Crystal & Space group & System & Functional & Calculated bandgap [eV] & experiment \\
\hline
Al2V3Mo2 & R-3m & - & HSE06 & 0.0 & - \\
MnB2 & P6/mmm & +2.4% [0001] uniaxial strain & HSE06 & 0.0 & unstrained MnB2 (P6/mmm): band gap 0 eV (a metal, no gap) \\
SmSnO & P4/nmm & - & HSE12s & 0.0 & - \\
Co6Fe3Al2In & Immm & -2.25% uniaxial strain along [100] & GAM & 0.0 & - \\